| Crystal | Symmetry | System | Functional | Result |
|---|---|---|---|---|
| SrRh2Ga2 | Fddd | electrons | HSE06 + spin-orbit coupling | maximum power factor per unit relaxation time (PF/τ) at 300 K 75 ×10¹⁰ W/(m K² s); maximum power factor per unit relaxation time (PF/τ) at 600 K 150 ×10¹⁰ W/(m K² s); maximum power factor per unit relaxation time (PF/τ) at 900 K 180 ×10¹⁰ W/(m K² s) |
| S2SnSr | #8 | p-type transport | HSE06 + spin-orbit coupling | maximum power factor divided by relaxation time at 300 K with a Seebeck coefficient magnitude of at least 100 μV/K 3.5 ×10¹⁰ W/(m K² s); maximum power factor divided by relaxation time at 600 K with a Seebeck coefficient magnitude of at least 100 μV/K 11 ×10¹⁰ W/(m K² s); maximum power factor divided by relaxation time at 900 K with a Seebeck coefficient magnitude of at least 100 μV/K 39 ×10¹⁰ W/(m K² s) |